Computed values

harmonic transition-state theory on optB88-vdW//rev-vdW-DF2 run on CCHCHCCHC(ads) → CCHCHC(ads) + CHC(ads) on O-covered Ru(0001), initial O coverage 9.8 atoms nm⁻², periodic surface cell of 1.02 square nanometres (remark: the same calculation in rev-vdW-DF2 missed its lab check on clean surfaces' barriers; the layer rearranges into a higher form than its reference, and a lower one may exist; the barrier may be too low, as DFT didn't follow the whole path) finished: log10 of the forward rate coefficient in s⁻¹ at 200 °C = -3.1, log10 of the forward rate coefficient in s⁻¹ at 300 °C = -0.2, log10 of the forward rate coefficient in s⁻¹ at 400 °C = 1.8, 300 °C reverse rate constant per site at unit coverages, log10(k/s⁻¹) = 3.2
harmonic transition-state theory on RPBE//rev-vdW-DF2 run on Al(N(CH₃)₂)2Cl* → Al(N(CH₃)₂)2* + Cl* on the Al/Ir-terminated IrAl(110) surface finished: log10 of the forward rate coefficient in s⁻¹ at 200 °C = 5.8, log10 of the forward rate coefficient in s⁻¹ at 300 °C = 7.2, log10 of the forward rate coefficient in s⁻¹ at 400 °C = 8.1, 300 °C reverse rate constant per site at unit coverages, log10(k/s⁻¹) = 8.7, log10 of the reactive uptake coefficient per gas-surface collision at T = 300 °C = -1.8
harmonic transition-state theory on RPBE//rev-vdW-DF2 run on *CH₂CHCH(CH₂)O → *CH₂CHCHCH₂ + *O over Ir(111) finished: log10 of the forward rate coefficient in s⁻¹ at 200 °C = 1.8, log10 of the forward rate coefficient in s⁻¹ at 300 °C = 3.8, log10 of the forward rate coefficient in s⁻¹ at 400 °C = 5.2, 300 °C reverse rate constant per site at unit coverages, log10(k/s⁻¹) = -0.1
harmonic transition-state theory on rev-vdW-DF2 run on the reaction Mo(NH2)Br4* → MoBr4* + NH2* on Mo/N-terminated β-Mo2N(001) (remark: this method missed its lab check on barriers) finished: log10 of the forward rate coefficient in s⁻¹ at 200 °C = 4.2, log10 of the forward rate coefficient in s⁻¹ at 300 °C = 5.8, log10 of the forward rate coefficient in s⁻¹ at 400 °C = 6.8, 300 °C reverse rate constant per site at unit coverages, log10(k/s⁻¹) = 2.4
harmonic transition-state theory on rev-vdW-DF2 run on decomposition of surface-bound BH₂OC(CH₃)(CHC(CH₃)(O)) to adsorbed acetylacetonate and adsorbed BH₂ on molybdenum (321), acac: acetylacetonate (remark: this method missed its lab check on barriers) finished: log10 of the forward rate coefficient in s⁻¹ at 200 °C = 8.3, log10 of the forward rate coefficient in s⁻¹ at 300 °C = 9.1, log10 of the forward rate coefficient in s⁻¹ at 400 °C = 9.7, 300 °C reverse rate constant per site at unit coverages, log10(k/s⁻¹) = 1.3, log10 of the reactive uptake coefficient per gas-surface collision at T = 300 °C = 0.0
harmonic transition-state theory on optB88-vdW//rev-vdW-DF2 run on reaction AlH2(Cp)* → AlH2* + (Cp)* on Al-terminated θ-CuAl2(001) (remark: the same calculation in rev-vdW-DF2 missed its lab check on barriers) finished: log10 of the forward rate coefficient in s⁻¹ at 200 °C = 10.2, log10 of the forward rate coefficient in s⁻¹ at 300 °C = 10.3, log10 of the forward rate coefficient in s⁻¹ at 400 °C = 10.4, 300 °C reverse rate constant per site at unit coverages, log10(k/s⁻¹) = 9.0, log10 of the reactive uptake coefficient per gas-surface collision at T = 300 °C = 0.0
harmonic transition-state theory on RPBE//rev-vdW-DF2 run on *CH₂CHC → *CHCHC + *H on C54-TiSi₂(111) (Si-terminated) finished: log10 of the forward rate coefficient in s⁻¹ at 200 °C = 3.3, log10 of the forward rate coefficient in s⁻¹ at 300 °C = 5.0, log10 of the forward rate coefficient in s⁻¹ at 400 °C = 6.3, 300 °C reverse rate constant per site at unit coverages, log10(k/s⁻¹) = 6.1
harmonic transition-state theory on RPBE//rev-vdW-DF2 run on reaction Ni(EtCp)* + O* → Ni(cyclo[C(CHCH3)CHCHCHCH])* + OH* on Ni(111) (remark: the barrier may be too low, as DFT didn't follow the whole path) finished: log10 k_fwd (s⁻¹ per site, unit coverages) at 200 °C = 2.0, log10 k_fwd (s⁻¹ per site, unit coverages) at 300 °C = 4.0, log10 k_fwd (s⁻¹ per site, unit coverages) at 400 °C = 5.3, 300 °C reverse rate constant per site at unit coverages, log10(k/s⁻¹) = 13.1
harmonic transition-state theory on optB88-vdW//rev-vdW-DF2 run on the reaction Al(CH3)* + H* → Al* + CH4* on Al/Co-terminated CoAl(110) (remark: the same calculation in rev-vdW-DF2 missed its lab check on barriers; a lower path, on which other bonds change too, may exist) finished: log10 k_fwd (s⁻¹ per site, unit coverages) at 200 °C = -9.8, log10 k_fwd (s⁻¹ per site, unit coverages) at 300 °C = -6.0, log10 k_fwd (s⁻¹ per site, unit coverages) at 400 °C = -3.2, 300 °C reverse rate constant per site at unit coverages, log10(k/s⁻¹) = 1.6
harmonic transition-state theory on RPBE//rev-vdW-DF2 run on surface reaction CHCCCHCHC_ads → CCHCHC_ads + CHC_ads over Rh(211) finished: log10 of the forward rate coefficient in s⁻¹ at 200 °C = -0.2, log10 of the forward rate coefficient in s⁻¹ at 300 °C = 2.2, log10 of the forward rate coefficient in s⁻¹ at 400 °C = 3.9, 300 °C reverse rate constant per site at unit coverages, log10(k/s⁻¹) = -2.2
harmonic transition-state theory on RPBE//rev-vdW-DF2 run on the reaction AlCl2I* → AlCl2* + I* on Al-terminated γ-TiAl(110) (remark: the saddle is mainly another motion than the bond's breaking) finished: log10 of the forward rate coefficient in s⁻¹ at 200 °C = 11.5, log10 of the forward rate coefficient in s⁻¹ at 300 °C = 11.7, log10 of the forward rate coefficient in s⁻¹ at 400 °C = 11.8, 300 °C reverse rate constant per site at unit coverages, log10(k/s⁻¹) = 10.7, log10 of the reactive uptake coefficient per gas-surface collision at T = 300 °C = 0.0
harmonic transition-state theory on rev-vdW-DF2 run on reaction HfBr* → Hf* + Br* on Si-terminated HfSi(210) (axes b < c < a) (remark: this method missed its lab check on barriers) finished: log10 of the forward rate coefficient in s⁻¹ at 200 °C = 2.0, log10 of the forward rate coefficient in s⁻¹ at 300 °C = 3.8, log10 of the forward rate coefficient in s⁻¹ at 400 °C = 5.1, 300 °C reverse rate constant per site at unit coverages, log10(k/s⁻¹) = 12.1
harmonic transition-state theory on optB88-vdW//rev-vdW-DF2 run on surface decomposition of AlClI* to AlI* + Cl* on the Al termination of Al₃Ti(110) (remark: the same calculation in rev-vdW-DF2 missed its lab check on barriers) finished: log10 of the forward rate coefficient in s⁻¹ at 200 °C = 8.4, log10 of the forward rate coefficient in s⁻¹ at 300 °C = 9.1, log10 of the forward rate coefficient in s⁻¹ at 400 °C = 9.7, 300 °C reverse rate constant per site at unit coverages, log10(k/s⁻¹) = 12.3
harmonic transition-state theory on r2SCAN+rVV10//rev-vdW-DF2 run on reaction Hf(Cp)* → Hf* + (Cp)* on Hf/N-terminated HfN(100) (remark: the same calculation in rev-vdW-DF2 missed its lab check on barriers; the program warned about an electronic state; the saddle has no imaginary mode on a rigid slab; close to its periodic image, so may depend on the cell's size; a much lower path may exist) finished: log10 of the forward rate coefficient in s⁻¹ at 200 °C = -4.7, log10 of the forward rate coefficient in s⁻¹ at 300 °C = -1.7, log10 of the forward rate coefficient in s⁻¹ at 400 °C = 0.5, 300 °C reverse rate constant per site at unit coverages, log10(k/s⁻¹) = 7.1
harmonic transition-state theory on optB88-vdW//rev-vdW-DF2 run on the reaction SiBr3Cl* → SiBr2Cl* + Br* on Si-terminated NbSi2(10-12) (remark: the same calculation in rev-vdW-DF2 missed its lab check on barriers) finished: log10 of the forward rate coefficient in s⁻¹ at 200 °C = 9.3, log10 of the forward rate coefficient in s⁻¹ at 300 °C = 9.9, log10 of the forward rate coefficient in s⁻¹ at 400 °C = 10.3, 300 °C reverse rate constant per site at unit coverages, log10(k/s⁻¹) = -2.2, log10 of the reactive uptake coefficient per gas-surface collision at T = 300 °C = -2.1
harmonic transition-state theory on RPBE//rev-vdW-DF2 run on HI* + O* → OH* + I* on Co(0001) (remark: no saddle, as the path falls straight to the products) finished: log10 k_fwd (s⁻¹ per site, unit coverages) at 200 °C = 12.0, log10 k_fwd (s⁻¹ per site, unit coverages) at 300 °C = 12.1, log10 k_fwd (s⁻¹ per site, unit coverages) at 400 °C = 12.2, 300 °C reverse rate constant per site at unit coverages, log10(k/s⁻¹) = -1.9